{"compound": "film of NiWO4 (120) (P2/c) on SiO2 (10-10) (P3221)", "method": "r²SCAN+rVV10", "shortest distance across [Å]": 1.65}
{"compound": "Im-3m Nb(111) on C2/m Ga4GeO8(20-1)", "method": "r²SCAN+rVV10", "shortest distance across [Å]": 2.02, "interface dipole [eV]": -2.37}
{"compound": "film of RuAl (110) (Pm-3m) on Rb2O (110) (Fm-3m), fit 4", "method": "r²SCAN+rVV10", "shortest distance across [Å]": 1.78, "interface dipole [eV]": 4.13}
{"compound": "Fm-3m TaN(100) on P-43m Cu3VSe4(110)", "method": "r²SCAN+rVV10", "shortest distance across [Å]": 1.96, "interface dipole [eV]": -0.838}
{"compound": "R-3 Mo3Te4(01-12) on F-43m BN(110)", "method": "r²SCAN+rVV10", "shortest distance across [Å]": 2.69, "interface dipole [eV]": -0.269}
{"compound": "film of Mo2C (010) (Pbcn) on Na2S (111) (Fm-3m)", "method": "r²SCAN+rVV10", "shortest distance across [Å]": 2.40}
{"compound": "film of TaO2 (100) (P42/mnm) on LaBO3 (011) (Pnma)", "method": "r²SCAN+rVV10", "shortest distance across [Å]": 2.63, "interface dipole [eV]": 0.148}
{"compound": "film of SrNb4O6 (001) (P4/mmm) on CaIn2P2 (10-10) (P63/mmc)", "method": "r²SCAN+rVV10", "shortest distance across [Å]": 2.19, "interface dipole [eV]": -1.47}
{"compound": "R-3m Sb(0001) on C2/c CaAl4O7(110), fit 2", "method": "r²SCAN+rVV10", "shortest distance across [Å]": 2.15, "interface dipole [eV]": 0.800}
{"compound": "film of PtSn (10-10) (P63/mmc) on La2O3 (110) (Ia-3)", "method": "r²SCAN+rVV10", "shortest distance across [Å]": 2.08, "interface dipole [eV]": 2.63}
{"compound": "film of WC (10-11) (P-6m2) on GeSe (100) (Pnma)", "method": "r²SCAN+rVV10", "shortest distance across [Å]": 2.12, "interface dipole [eV]": 0.313}
{"compound": "Fm-3m Pt(110) on Pnma LaFeO3(100)", "method": "r²SCAN+rVV10", "shortest distance across [Å]": 1.97, "interface dipole [eV]": 0.439}